Computed values

Formula, Space group, Case, Functional, Remark, Atomic volume [Å^3/atom]
scheelite-type LaAsO₄, -, -, r2SCAN, -, 13.3
VTiO₄, I-4m2, -, r2SCAN, -, 11.1
Ag₂Mn₃Ir, Pm, -, HSE06, doubtful, 16.3
Sc4SiGe3, P-1, P-1 order with 25% unlike pairs, PBEsol, -, 18.4